{"compound": "melt-quenched amorphous Sr₀.₃₆B₀.₃₅Si₀.₂₉OxNy (N/(N+O) = 0.05)", "method": "r2SCAN+rVV10", "remark": "a learned potential made the glass", "bond length (mean) [Å]": 2.103, "formation energy per atom [eV/atom]": -2.891}
{"compound": "melt-quenched amorphous Al₀.₂₅Hf₀.₁₂₅O₀.₆₂₅", "method": "r2SCAN+rVV10", "remark": "a learned potential made the glass", "mass per unit volume [g cm⁻³]": 5.79}
{"compound": "melt-quenched amorphous In₀.₇₁Zn₀.₂₉O₁.₃₅₅", "method": "r2SCAN+rVV10", "remark": "a learned potential made the glass", "electronic dielectric constant": 4.56, "static dielectric constant ε_0": 15.9}
{"compound": "a-B₁₁Co₆₃Ta₁₂Ti₁₄", "method": "r²SCAN", "remark": "a learned potential made the glass", "vibrational specific heat (harmonic, T = 100 K) [J g⁻¹ K⁻¹]": 0.192, "vibrational specific heat (harmonic, T = 150 K) [J g⁻¹ K⁻¹]": 0.260, "vibrational specific heat (harmonic, T = 200 K) [J g⁻¹ K⁻¹]": 0.298, "vibrational specific heat (harmonic, T = 250 K) [J g⁻¹ K⁻¹]": 0.320, "vibrational specific heat (harmonic, T = 300 K) [J g⁻¹ K⁻¹]": 0.334, "vibrational specific heat (harmonic, T = 400 K) [J g⁻¹ K⁻¹]": 0.350}
{"compound": "amorphous Ta70Si30 oxide", "method": "r2SCAN+rVV10", "remark": "a learned potential made the glass", "site-averaged O Born charge [e]": -2.28, "site-averaged Si Born charge [e]": 3.92, "site-averaged Ta Born charge [e]": 5.99}
{"compound": "melt-quenched amorphous Ge₅P₁₅S₃₃Te₄₇", "method": "r2SCAN+rVV10", "remark": "a learned potential made the glass; the alloy has partly unmixed; this method failed its lab check; its conductivities tend to be low", "Allen–Feldman thermal conductivity κ_AF at T = 600 K [W/mK]": 0.137}
{"compound": "melt-quenched amorphous TiO₂-SiO₂-Ta₂O₅ (33.5 mol% SiO₂ and 15.6 mol% Ta₂O₅, balance TiO₂)", "method": "r2SCAN+rVV10", "remark": "a learned potential made the glass", "mass density ρ_m [g cm⁻³]": 4.541, "modulus of elasticity [GPa]": 88.909, "mean cationic coordination number ⟨CN⟩": 4.984, "bond length (mean) [Å]": 1.845, "formation energy per atom [eV/atom]": -3.102}
{"compound": "melt-quenched amorphous Si₀.₆₅Ca₀.₁₉B₀.₁₆OxNy (N/(N+O) = 0.38)", "method": "r2SCAN+rVV10", "remark": "a learned potential made the glass", "longitudinal sound velocity [km/s]": 6.96, "v_T [km/s]": 3.88}
{"compound": "melt-quenched amorphous As₂₁Ge₁₅Se₁₅Te₄₉", "method": "r2SCAN+rVV10", "remark": "a learned potential made the glass; this method failed its lab check; its conductivities tend to be low", "diffuson thermal conductivity (Allen-Feldman) at 300 K [W/mK]": 0.127, "α(300 K) [mm²/s]": 0.104}
{"compound": "melt-quenched amorphous Ta₂O₅-ZrO₂ (40.8 mol% Ta₂O₅, balance ZrO₂)", "method": "r2SCAN+rVV10", "remark": "a learned potential made the glass; this method failed its lab check; its conductivities tend to be low", "diffuson thermal conductivity (Allen-Feldman) at 300 K [W/mK]": 0.819, "α(300 K) [mm²/s]": 0.347}
{"compound": "melt-quenched amorphous Zr₀.₆₁Sr₀.₃₉OxNy (N/(N+O) = 0.48)", "method": "r2SCAN with HSE06's shift", "remark": "a learned potential made the glass", "calculated E_g (Tauc) [eV]": 3.038, "n (λ = 633 nm)": 2.304}
{"compound": "amorphous Ta2O5", "system": "interstitial O, mean over sites", "method": "HSE06", "remark": "this method missed its lab check; a learned potential made the glass; only 3 of 6 sites gave a value", "ε_vert(0→+1) − E_VBM [eV]": -0.04, "0 → +1 charge transition level below the conduction band bottom, atoms fixed in the relaxed structure of charge state 0 [eV]": 4.97}
{"compound": "melt-quenched amorphous Si₀.₇₈La₀.₁₆B₀.₀₆OxNy (N/(N+O) = 0.44)", "method": "r2SCAN+rVV10", "remark": "a learned potential made the glass", "vibrational specific heat (harmonic, T = 100 K) [J g⁻¹ K⁻¹]": 0.192, "vibrational specific heat (harmonic, T = 150 K) [J g⁻¹ K⁻¹]": 0.307, "vibrational specific heat (harmonic, T = 200 K) [J g⁻¹ K⁻¹]": 0.406, "vibrational specific heat (harmonic, T = 250 K) [J g⁻¹ K⁻¹]": 0.491, "vibrational specific heat (harmonic, T = 300 K) [J g⁻¹ K⁻¹]": 0.562, "vibrational specific heat (harmonic, T = 400 K) [J g⁻¹ K⁻¹]": 0.669}
{"compound": "melt-quenched amorphous In₂O₃-HfO₂-Ga₂O₃-ZnO (25.9 mol% In₂O₃, 25.2 mol% ZnO and 14 mol% Ga₂O₃, balance HfO₂)", "method": "r2SCAN+rVV10", "remark": "a learned potential made the glass; this method failed its lab check; its conductivities tend to be low", "Allen–Feldman thermal conductivity κ_AF at T = 100 K [W/mK]": 0.424, "Allen–Feldman thermal conductivity κ_AF at T = 150 K [W/mK]": 0.561, "Allen–Feldman thermal conductivity κ_AF at T = 200 K [W/mK]": 0.658, "Allen–Feldman thermal conductivity κ_AF at T = 250 K [W/mK]": 0.727, "Allen–Feldman thermal conductivity κ_AF at T = 400 K [W/mK]": 0.835, "Allen–Feldman thermal conductivity κ_AF at T = 500 K [W/mK]": 0.867}
{"compound": "melt-quenched amorphous La₂O₃-ZrO₂ (49.3 mol% La₂O₃, balance ZrO₂)", "method": "r2SCAN+rVV10", "remark": "a learned potential made the glass", "vibrational specific heat (harmonic, T = 100 K) [J g⁻¹ K⁻¹]": 0.175, "vibrational specific heat (harmonic, T = 150 K) [J g⁻¹ K⁻¹]": 0.252, "vibrational specific heat (harmonic, T = 200 K) [J g⁻¹ K⁻¹]": 0.306, "vibrational specific heat (harmonic, T = 250 K) [J g⁻¹ K⁻¹]": 0.342, "vibrational specific heat (harmonic, T = 300 K) [J g⁻¹ K⁻¹]": 0.367, "vibrational specific heat (harmonic, T = 400 K) [J g⁻¹ K⁻¹]": 0.397}
{"compound": "melt-quenched amorphous Ge₄₅Sb₁₈Se₃₇", "method": "r2SCAN+rVV10", "remark": "a learned potential made the glass; this method failed its lab check; its conductivities tend to be low", "Allen–Feldman thermal conductivity κ_AF at T = 600 K [W/mK]": 0.196}